{"compound": "MgO", "space_group": "#225", "system": "B_{Mg}-Na_{Mg} complex, charge -1, spin 1/2, about Cs symmetry, nucleus: Na with 6 O at 2.17 to 2.23 Å and 1 B at 2.56 Å, part of the defect, 2.56 Å from the atom with the most spin", "method": "r2SCAN on HSE06 geometries", "remark": "the isotropic part lacks core polarization", "²³Na isotropic hyperfine coupling constant [MHz]": 9.90, "anisotropic ²³Na hyperfine constant b (A∥ = a + 2b) [MHz]": 0.55}